Calculated properties

EAM (force field) predicts that Pt7Au intermetallic (space group Fm-3m) has a V/N of 15.3 Å³/atom.
LDA gives B2 RuSc (+3% biaxial strain in the (111) plane) a computed band gap of 0.00 eV.
MACE-MPA-0 (machine-learned potential) predicts that the chromium rhenium silicide Cr3ReSi4 (space group R3) has a ΔE_f of -0.34 eV atom⁻¹.
LDA predicts that copper antimony disulfide (space group Pnma) (+5.4% shear strain between [100] and [001]) has a direction-averaged hole mass m_h (harmonic mean) of 0.854 m_0.